Computed values

Cl at a subsurface interstitial site of Ir(111), 1.7 Cl atoms/nm², most stable site 2.15 to 4.3 Å deep by RPBE on rescaled rev-vdW-DF2 geometries (remark: the same calculation in rev-vdW-DF2 missed its lab check on pure metals; a whole plane shifted sideways, so it may depend on the slab's size; metastable, as a structure with a displaced host atom lies over 1 eV lower) => energy change on inserting one Cl atom into the solid from gaseous HCl with evolution of ½ H2 gas (negative if energy is released) 8.38 eV, energy difference ΔE with respect to Cl at the surface adsorption site 8.76 eV
clean Ru(0001) surface, reaction Hf(NMe2)4 → C8H23HfN4* + H* (by C-H scission; Hf(NMe2)4 = tetrakis(dimethylamido)hafnium) at a full inhibitor layer of 1-hexyne (bound by BuCCH → C6H9* + ½ H2; 6.3 per nm²), 1.57 nm² cell by rev-vdW-DF2//r²SCAN+rVV10 (remark: not checked against measurements; a surface atom is drawn up, over an unknown barrier; from a constrained structure, not a true saddle) => TS energy relative to separated reactants 6.15 eV, barrier height measured from the adsorbed state 6.69 eV, transition-state energy difference between the inhibited and uninhibited surfaces (inhibited − uninhibited, each at its best site) 8.99 eV
B-doped Si3Ge (P-4m2, 1.5×10²¹ cm⁻³, 4.17% of Si sites substituted), ordered alloy, periodic array of neutral dopants, site beside 4 Si, at the undoped r2SCAN lattice, site symmetry -42m, no spin-orbit coupling by LAK on r²SCAN geometries (remark: not checked against measurements; another form is close in energy, and other methods may prefer it) => E_VBM − E_F (pristine host, rigid bands, equal hole concentration) 0.422 eV, g(E_F) of the undoped host in the rigid-band model at equal hole concentration 6e+21 per eV per cm³
Al7BN8 (#8), Al-site Ti, an ordered alloy, on the 4b site with 4 N neighbours at a mean 1.90 Å by r²SCAN => d_NN(Ti–N) at q = +1 1.89 Å, titanium displacement from the lattice site in the +1 charge state 0.07 Å, d_NN(Ti–N) at q = 0 1.97 Å, titanium displacement from the lattice site in the 0 charge state 0.11 Å, d_NN(Ti–N) at q = -2 2.01 Å, titanium displacement from the lattice site in the -2 charge state 0.29 Å
clean Rh(111) surface, surface Rh atom (bonded to H and 9 Rh; level with the adsorbate-free surface's top heavy atom; one of 2 alike) beside reacted SiH2I2 (split into SiH (on Rh), H (on Rh) and 2 × I (on Rh)), coverage 1.01 per nm² by r²SCAN+rVV10 (remark: other products may be lower) => Rh-H bond distance 1.87 Å, shortest Rh–Rh bond length 2.65 Å, longest Rh–Rh bond length 2.71 Å
bare NiAl(110), O atom (bonded to C, and to Al of the surface) of intact adsorbed acetic acid, coverage 1.08 per nm² by r²SCAN on r²SCAN+rVV10 geometries (remark: at best metastable, as a reacted form is lower) => Bader charge on O in the ground state -1.36 e, final-state partial charge on O from Bader analysis, including the charge of the core hole -0.82 e, gain in QTAIM electron population of the adsorbate due to the core hole (exaggerates the charge transfer) 0.61
amorphous In2O3, In atom (with a share of the trapped electrons; neighbours O at 2.16, 2.20, 2.27 and 2.33 Å; nearest metal In at 2.85 Å; 4.42 Å from the defect) at interstitial H (charge -1; as a hydroxyl; nearest metals In at 2.2 Å, In at 2.4 Å, In at 2.5 Å, In at 3.0 Å and In at 3.4 Å) by LAK on r²SCAN geometries (remark: such values missed their lab check, which had only other elements; a learned potential made the glass; it may ionize in a larger cell; metals trap two of the electrons, and in HSE06 such forms are almost never as stable as charge +1) => ¹¹⁵In quadrupolar coupling constant C_Q -219 MHz, quadrupolar asymmetry parameter η_Q 0.29
zinc-blende SiGe, C–vacancy complex (C(Si)–V(Si)), an ordered alloy, charge -1, spin 1/2, about Cs symmetry, nucleus: Ge with 1 C at 2.09 Å and 2 Si at 2.50 to 2.51 Å, 3.53 Å from the atom with the most spin by HSE06 (remark: the ground state is unsure; may be spin-contaminated; rough, as it's sensitive to the k-mesh; the isotropic part lacks core polarization) => isotropic hyperfine coupling A_iso of the ⁷³Ge nucleus 151 MHz, ⁷³Ge axial hyperfine parameter b (defined by A∥ = a + 2b) 11.4 MHz
an extra O atom in amorphous MoN, in one cell, at the highest saddle of the easiest endless path, with nearby atoms Mo 1.99, Mo 2.11, Mo 2.12, Mo 2.17 Å away, without zero-point energy by PBEsol on rescaled r²SCAN geometries (remark: not checked against measurements; an unconverged hop may be higher; for H in metallic glasses such barriers are mostly above the measured ones; a learned potential made the glass) => E_a per atom for permeation from triplet O2(g) -0.67 eV
bare tetragonal SrTiO3(001), SrO-ended, etch step *OH + *OH → *O + H2O(g) (H2O forming from OH and a neighbouring OH; once the site has reacted with 2 HBr), 1.21 nm² cell by HSE06-D3(BJ)//r²SCAN+rVV10 (remark: not checked against measurements; the initial surface may have a lower form) => ΔE_rxn (to separated products) 1.50 eV
InGaZnO4 (P2/m), vacancy of Ga next to interstitial H, Ga and Zn ordered in rows, charge -1, spin 1/2, about C1 symmetry, nucleus: Ga with 5 O at 1.89 to 2.15 Å, 3.86 Å from the atom with the most spin by PBEsol on HSE06 geometries (remark: this charge is never the stable one) => ⁶⁹Ga quadrupole coupling constant 6.02 MHz, Voronoi spin population of the atom 0.001 electrons
AlN, N-site Si, in its lowest form at each charge by DD-r²SCAN (remark: not checked against measurements) => charge-state +1 relaxation volume, Fermi level pinned to the valence band edge 16.3 Å^3, relaxation volume in charge state +1 with the Fermi level at the conduction band minimum 23.3 Å^3, ∂E^f/∂ε_biax, (001) plane, tensile ε > 0, q = +1, E_F = VBM -295 meV/%, strain sensitivity of the defect formation energy under [100] uniaxial tensile stress, signed minimum over orientations (q = +1, Fermi level at VBM) -130 meV/%, formation energy change per unit tensile strain under [100] uniaxial stress, highest value over orientations, q = +1, E_F at the valence band maximum -54 meV/%
regular O atom near the interface of amorphous SiO2 on β-Ga2O3(-201), 3.1 Å into the amorphous SiO2 from interface 2, total charge +1, reaction: O-H → H on another O, sought towards the channel's middle by HISS (remark: one path at one site in one model; not checked against measurements) => forward energy barrier 0.41 eV, reverse activation energy 1.11 eV, E_FS − E_IS -0.69 eV
diamond-cubic Ge (Fd-3m), vacancy of Ge, net spin 0 μB at charge 0 and 1 μB at charge -1 by HISS (remark: the spin is unsure; this method missed its lab check) => charge-state transition level (0/-) referenced to the VBM 0.33 eV, charge-state transition level (0/-) under the CBM 0.73 eV
α-cristobalite SiO2(101) with 4.9 Q³ silanols/nm², O atom (in C8H21HfO4; bonded to H, C and Hf; donating an H bond to O) of reacted Hf(OEt)4 (turned into C8H21HfO4 (with H from the slab, on O)), coverage 0.61 per nm² by r²SCAN ΔSCF on r²SCAN+rVV10 geometries (remark: not checked against measurements; other products may be lower) => core-level O 1s binding-energy shift (relative to O bonded to C and Hf in gaseous Hf(OEt)4) 2.09 eV, initial-state part of the O 1s shift (relative to O bonded to C and Hf in gaseous Hf(OEt)4) 2.05 eV, final-state (screening) part of the O 1s shift (relative to O bonded to C and Hf in gaseous Hf(OEt)4) 0.04 eV
WSi2 (#139), C11b structure, under a constant hydrostatic pressure of 8 GPa, in tension along [100], other stresses relaxed, stress and strain counted from the hydrostatic state by r²SCAN => ΔV/V_0 at 1% tensile strain 0.6 %, ΔV/V_0 at 2.5% tensile strain 1.5 %, ΔV/V_0 at 5% tensile strain 3.0 %, ΔV/V_0 at 7.5% tensile strain 4.5 %, ΔV/V_0 at 10% tensile strain 5.9 %, ΔV/V_0 at 12.5% tensile strain 7.4 %
Si(111), with one H on each top Si atom, etch step (*Si)Si(OH)3 + HF(g) → *SiH + SiF(OH)3(g) (HF breaking the last Si-Si back bond), 1.15 nm² cell by HSE06-D3(BJ)//r²SCAN+rVV10 (remark: its k-points omit Γ, so the gap may be too wide) => calculated gap between the highest occupied and lowest unoccupied levels of the thin slab before reaction, including surface states 1.85 eV, highest occupied level of the slab relative to the vacuum level before reaction -5.28 eV, position of the slab's lowest empty level prior to reaction, with the vacuum level set to zero -3.43 eV, calculated HOMO–LUMO gap of the thin slab at the transition state, including surface states 1.86 eV, calculated E_g (thin slab with surface states, after the step, any gaseous product desorbed) 1.85 eV, vacuum-aligned highest occupied level of the product slab, free of gaseous products -5.27 eV
Ta(NtBu)(NEt2)3 adsorbed on bare TiN(100), coverage 0.56 per nm², intact by rev-vdW-DF2 => shortest N-Ti bond length between adsorbate and surface 2.29 Å
bilayer of a-HfO2 on top of a-Al2O3, Hf atom (bonded to 5 O at 2.01 to 2.26 Å; 2.0 Å from the defect's centre; 2.1 Å into the amorphous HfO2 from the interface) at an O vacancy (charge +1; spin moment 1 μB; 3.1 Å into the amorphous HfO2 from the interface) in a stack by PBEsol ΔSCF on HSE06 geometries (remark: atoms' shifts narrowly missed their lab check; one small model of the interface; the frozen core made Hf's shifts 21% too large in test molecules) => initial-state component of the Hf 4f binding-energy shift, referenced to the average peak position inside the pristine a-HfO2 0.65 eV, total minus initial-state Hf 4f BE shift, both measured from the mean line inside the amorphous HfO2 with the defect absent -0.38 eV
Re2C (#194), (10-10) top surface, current along [-12-10], single crystal with fully diffuse surfaces by r²SCAN + a Boltzmann size-effect model (remark: not checked against measurements; its bulk resistivity comes from a calculation that missed its lab check) => square-wire resistivity at 295 K and 5 nm linewidth 42.4 μΩ cm, square-wire resistivity at 295 K and 10 nm linewidth 26.5 μΩ cm, square-wire resistivity at 295 K and 20 nm linewidth 18.5 μΩ cm
MoP (#187), V_Mo–H complex, H next to 2 Mo by RPBE on rescaled r²SCAN geometries (remark: not checked against measurements) => interstitial H–vacancy binding energy without zero-point correction (positive = attractive) 0.49 eV, energy released when the vacancy captures an interstitial H atom (positive if exothermic, with r²SCAN zero-point correction) 0.51 eV
clean Mo(110) surface, reaction Mo(CO)6 → Mo(CO)5* + CO* at a full inhibitor layer of pivalic acid (bound by tBuCOOH → C5H9O* + O* + ½ H2; 2.6 per nm²), less one molecule per cell,, 1.54 nm² cell, gas at 10 Pa by transition-state theory on optB88-vdW//r²SCAN+rVV10 (remark: not checked against measurements; with estimated vibrations) => log10 of the net turnover frequency in s⁻¹ at 150 °C, neglecting competing reactions 4.2, log10 of the net turnover frequency in s⁻¹ at 250 °C, neglecting competing reactions 4.2, log10 of the net turnover frequency in s⁻¹ at 350 °C, neglecting competing reactions 4.1
gas-phase reaction Co(MeCp)(CO)2 → Co(MeCp)(CO) + CO by a collision-limit estimate on CCSD(T)//PBE0-D3(BJ) (remark: not checked against measurements; a large T1 diagnostic) => maximum possible log10 k∞ at 200 °C, k∞ in s⁻¹ -1.2, maximum possible log10 k∞ at 300 °C, k∞ in s⁻¹ 2.3, maximum possible log10 k∞ at 400 °C, k∞ in s⁻¹ 4.7
beta-Si3N4 (P63/m), B on Si's site next to P on Si's site, charge 0, C1 symmetry, local vibrational mode: the 5th highest of 6, in a phonon gap by r²SCAN (remark: its lab check passed, but had no case like this; may lie within the host's longitudinal optical band) => ¹¹B→¹⁰B isotope shift of the harmonic frequency for the defect's B atom 9.8 1/cm
an isolated pair of neutral Li and Ne atoms, lowest electronic state found, relative to the separate atoms by scalar-relativistic LDA (remark: not checked against measurements) => interatomic potential energy U(r) at r = 0.05 Å 6308.5 eV, interatomic potential energy U(r) at r = 0.07 Å 4059.0 eV, interatomic potential energy U(r) at r = 0.1 Å 2456.2 eV, interatomic potential energy U(r) at r = 0.125 Å 1744.3 eV, interatomic potential energy U(r) at r = 0.15 Å 1289.1 eV, interatomic potential energy U(r) at r = 0.2 Å 759.9 eV
cleavage of the Al(OH2)–H bond in gas-phase AlH(OH2) by PBE0-D3(BJ)//ωB97X-D3(BJ) (remark: not checked against measurements; a structure keeps a stray imaginary mode) => 0 K bond dissociation energy 2.91 eV
hydroxylated m-HfO2(-111) with 2.3 terminal and 2.3 bridging OH groups per nm², band of the symmetric N-C stretch of CH3 bonded to N (mixed with the rock of CH3 bonded to N; one mode per cell) at the reacting site after the step O-H* + SiMe2(NMe2)2 → O-SiMe2(NMe2)* + HNMe2, 1.3 nm² cell by r²SCAN+rVV10 (remark: the product may have lower forms) => d_avg of the bonds involved in the stretching mode 1.487 Å, Cartesian IFC between the bonded atoms in the bond direction 16.4 eV/Å², relative weight of the specified vibration in the band 53 %
CaZnPb (#194), r2SCAN structure by r²SCAN => mean Fermi velocity v_F 6.59 ×10⁵ m/s
the gas-phase reaction BH3(SMe2) → BH3 + Me2S by r²SCAN-D4//PBE0-D3(BJ) (remark: this method missed its lab check) => bond dissociation enthalpy at 298 K 124.8 kJ/mol
the reaction Al(CH3)BrCl* → Al(CH3)Cl* + Br* on Al-terminated Al3Ta(110) by harmonic transition-state theory on rev-vdW-DF2 (remark: this method missed its lab check on barriers) => log₁₀ of the forward rate constant k_f (s⁻¹) at 200 °C 8.3, log₁₀ of the forward rate constant k_f (s⁻¹) at 300 °C 9.1, log₁₀ of the forward rate constant k_f (s⁻¹) at 400 °C 9.6, lg(k_rev/s⁻¹) at 300 °C, site-normalised, unit coverages 11.9, log10 of the reactive sticking coefficient at 300 °C 0.0
orthorhombic OsB2, r2SCAN structure, axes a < c < b by LAK + Boltzmann transport with a constant relaxation time (remark: the same calculation in r2SCAN missed its lab check on Hall coefficients for a constant mean free path; the mean Hall coefficient's sign depends on the scattering that is assumed) => low-field Hall coefficient R_0 for H ∥ a at T = 295 K 0.497 ×10⁻¹⁰ m³/C, ordinary low-field Hall coefficient R_H for B ∥ b at 295 K (negative for electrons) 0.543 ×10⁻¹⁰ m³/C, ordinary Hall resistivity per unit field ρ_H/B at 295 K for weak B along c (negative for electron-like conduction) 3.39 ×10⁻¹⁰ m³/C, low-field ordinary Hall constant at 295 K, averaged over field directions (positive if hole-like) 1.48 ×10⁻¹⁰ m³/C
(100) surface of copper carrying 1.0 I per nm² on the terrace, etch step *Cu + *I → CuI(g) (the Cu is an adatom, and takes I from the terrace), 1.01 nm² cell by transition-state theory on rev-vdW-DF2//r²SCAN+rVV10 (remark: not checked against measurements; a higher saddle may lie on the way; the products lie above the transition state) => log10 of the rate constant for crossing the barrier (in s⁻¹) at 25 °C 9.2, log10 of the rate constant for crossing the barrier (in s⁻¹) at 250 °C 10.4, log10 of the rate constant for crossing the barrier (in s⁻¹) at 600 °C 11.1